DFT results

We ran transition-state theory on optB88-vdW//r2SCAN+rVV10 on bis(ethylcyclopentadienyl)ruthenium adsorbed on a full inhibitor layer of 1-hexyne (bound by BuCCH → C6H9* + ½ H2; 6.3 per nm²) on bare Ru(0001) (1.57 nm² cell) (remark: not checked against measurements; with estimated vibrations) and found that its log10 of the molecular desorption rate constant in s⁻¹ at 150 °C is 10.2, its log10 of the molecular desorption rate constant in s⁻¹ at 250 °C is 11.8 and its log10 of the molecular desorption rate constant in s⁻¹ at 350 °C is 12.8.